Computed values

non-crystalline InGaZnO4, O atom (bonded to 1 In, 1 Ga and 2 Zn; 3.28 Å from the defect) at an O vacancy (charge 0; the missing O was bonded to 1 In, 1 Ga and 1 Zn; nearest metals Ga at 1.8 Å, In at 2.1 Å, Zn at 2.4 Å, Ga at 2.8 Å and Ga at 3.2 Å) by r2SCAN meta-GGA (remark: such values missed their lab check; a learned potential made the glass; it may ionize in a larger cell) → quadrupole coupling C_Q of ¹⁷O 1.77 MHz, field-gradient asymmetry η 0.79
amorphous multicomponent oxide with In, Ga and Zn cations in a mole ratio of 5:1:3, O atom (bonded to 3 In and 1 Ga; 3.95 Å from the defect) at interstitial H (charge -1; as a hydroxyl; nearest metals Ga at 2.4 Å, Ga at 2.6 Å, Zn at 2.6 Å, In at 2.7 Å and In at 2.8 Å) by HSE06 on r2SCAN geometries (remark: such values missed their lab check; a learned potential made the glass; it may ionize in a larger cell; metals trap two of the electrons, and in HSE06 such forms are almost never as stable as charge +1; includes a lasting rearrangement of the glass) → quadrupole coupling C_Q of ¹⁷O 2.31 MHz
amorphous In-Ga-Zn oxide (In:Ga:Zn = 2:1:1), O atom (bonded to 2 In and 1 Ga; 2.66 Å from the defect) at an O vacancy (charge 0; the missing O was bonded to 2 In and 2 Zn; nearest metals Zn at 1.6 Å, Zn at 1.9 Å, In at 2.1 Å, In at 2.5 Å and Ga at 3.4 Å) by LAK on r2SCAN geometries (remark: such values missed their lab check; a learned potential made the glass) → quadrupole coupling C_Q of ¹⁷O 5.42 MHz
amorphous In-Ga-Zn oxide (In:Ga:Zn = 1:3:2), O atom (bonded to 2 Ga and 1 Zn; to 1 In, 2 Ga and 1 Zn without the defect; 2.63 Å from the defect) at an O vacancy holding one H (charge -1; as H on metal; the missing O was bonded to 2 In, 1 Ga and 1 Zn; nearest metals Ga at 1.8 Å, In at 1.9 Å, Zn at 2.6 Å, In at 3.0 Å and Ga at 3.6 Å) by HSE06 on r2SCAN geometries (remark: such values missed their lab check; a learned potential made the glass; it may ionize in a larger cell; metals trap two of the electrons, and in HSE06 such forms are almost never as stable as charge +1) → quadrupole coupling C_Q of ¹⁷O 2.57 MHz
amorphous In-Ga-Zn oxide (In:Ga:Zn = 4:1:1), O atom (bonded to 2 In and 2 Ga; 2.98 Å from the defect) at interstitial H (charge +1; as a hydroxyl; nearest metals In at 2.4 Å, In at 2.6 Å, In at 2.7 Å, Zn at 2.7 Å and In at 3.1 Å) by r2SCAN meta-GGA (remark: such values missed their lab check; a learned potential made the glass) → quadrupole coupling C_Q of ¹⁷O 2.33 MHz, field-gradient asymmetry η 0.59
amorphous multicomponent oxide with In, Ga and Zn cations in a mole ratio of 2:2:1, O atom (bonded to 2 In and 1 Ga at 1.83 to 2.15 Å), defect-free, quenched sample 4 by HSE06 on r2SCAN geometries (remark: such values missed their lab check; a learned potential made the glass) → quadrupole coupling C_Q of ¹⁷O -4.85 MHz
amorphous multicomponent oxide with In, Ga and Zn cations in a mole ratio of 4:2:3, O atom (bonded to 1 In, 1 Ga and 2 Zn; 3.59 Å from the defect) at interstitial H (charge -1; as H on metal; nearest metals In at 1.8 Å, In at 2.0 Å, Ga at 2.1 Å, In at 2.6 Å and In at 3.5 Å) by HSE06 on r2SCAN geometries (remark: such values missed their lab check; a learned potential made the glass; usually not the lowest form at this charge) → quadrupole coupling C_Q of ¹⁷O 2.95 MHz